DFT results

DFT-PBEsol predicts that HfCa6Se2S6 [Fm-3m] has a hole mass (harmonic mean over directions) of 0.563 m_e, a shear modulus (Hill average) of 34.50 GPa, a Young's modulus (Hill average) of 84.81 GPa, an elastic constant C11 of 115.5 GPa, an elastic constant C12 of 20.48 GPa and an elastic constant C44 of 27.79 GPa.

DFT-r2SCAN gives MoW2Ta [Imm2] a computed band gap of 0.00 eV.

DFT-PBEsol predicts that a Hf-on-Sc substitution (next to 7 Cu, 6 Sc and 1 Zn) in ZnCu5Sc6 [Cmmm] (1 in every 18 substituted) has a density of states within about 0.4 eV of the Fermi level of 0.878 states/eV per atom.

DFT-r2SCAN gives Hf4SnC2Bi [P-6m2] (remark: doubtful) a density of states within about 0.4 eV of the Fermi level of 0.369 states/eV per atom.

DFT-HSE06 gives the (001) surface of Sc3Hf2N4 [C2/m] (6.7 Å film) a work function of 3.66 eV.

DFT-r2SCAN gives a Sr-on-K substitution in TlKCl2 [P4/mmm] (1 in every 8 substituted) a computed widest gap near the Fermi level of 2.639 eV and a computed gap between filled and empty levels of 0.000 eV.

r²SCAN+SOC predicts that a neutral B interstitial in PdZrMoSe6 [Cm] (27-atom cell) has a density of states within about 0.4 eV of the Fermi level of 0.286 states/eV per atom.

DFT-r2SCAN gives a neutral Si vacancy (site 3 of 5) in SnSi3 [P-4m2] (24-atom host supercell, Sn-rich regime) a formation energy of 2.61 eV.

DFT-PBEsol gives HfGeSi2O8 [Cmm2] a transverse speed of sound in a polycrystal of 4.732 km/s and an elastic Debye temperature of 742.4 K.

DFT-HSE06 gives a neutral Zr vacancy (13-fold site) in CoZr6As2 [P31m] (supercell of 27 atoms) a density of states within about 0.4 eV of the Fermi level of 0.665 states/eV per atom.

r²SCAN+D3(BJ) gives an isolated sheet of Mo3Ta2S5Se5 [Cm] (layer number N = 1) (remark: doubtful) a work function of 5.66 eV.

DFT-PBEsol predicts that a (001)-oriented slab of MoV (around 12 Å thick, {100} surface in the parent cubic setting, substitutional Cr on the outermost Mo sites) (remark: doubtful) has a work function of 3.85 eV.

PET-OMat-S+D3(BJ) (machine-learned potential) gives InSc2YN4 [P2/m] a shear modulus (Hill average) of 118.2 GPa, a Young's modulus (Hill average) of 292.0 GPa, a Poisson's ratio (Hill average) of 0.235, a longitudinal speed of sound in a polycrystal of 7.635 km/s, a transverse speed of sound in a polycrystal of 4.492 km/s and an elastic Debye temperature of 640.5 K.

DFT-PBEsol predicts that a Se-on-As substitution in Al4N2PAs [P3m1] (1 in every 4 substituted) has a substitution energy of -0.30 eV.

DFT-HSE06 predicts that Cu4NiPt5(110) surface [P4/mmm] (5.8 Å thin film) has a magnetic moment of 0.24 μB/atom.

DFT (LDA) gives a (10-10) film of Sc3Pt2 (about 12 Å thick, with Pd for the outermost Pt) a density of states within about 0.2 eV of the Fermi level of 0.891 states/eV per atom.

DFT-HSE06 gives Zn2Zr4O [P-1] a density of states within about 0.4 eV of the Fermi level of 0.576 states/eV per atom.

vdW-DF-cx gives the (100) surface of CaPd2GaGe [P4/nmm] (6.2 Å film) (remark: doubtful: it includes the strain energy of another functional's geometry) a surface energy of 1.28 J/m2.

DFT-HSE06 gives a (010)-oriented slab of La2OS2 (thickness t ≈ 8 Å (ordered-cell indices)) an ionization potential of 5.29 eV.

DFT (LDA) predicts that a Br-on-Cl substitution (2-fold site) in H8CdCuO4Cl4 [P-1] (1 in every 12 substituted) (remark: doubtful: it includes the strain energy of another functional's geometry) has a substitution energy of 0.57 eV.

DFT-r2SCAN predicts that a neutral As vacancy in AuTi6As2 [P31m] (supercell of 27 atoms) has a density of states within about 0.4 eV of the Fermi level of 0.939 states/eV per atom.

mBJ gives Na2Mn3Cl8 [R-3m] a largest spin moment on one atom of 4.480 μB.

SevenNet-l3i5+D3(BJ) (machine-learned potential) gives AlGa2InS6(001) surface [C2/c] (6.2 Å thin film) a surface energy of 0.53 J/m2.

MACE-MPA-0 (machine-learned potential) gives Ir6ZrHfB [F-43m] a formation energy of -0.84 eV/atom.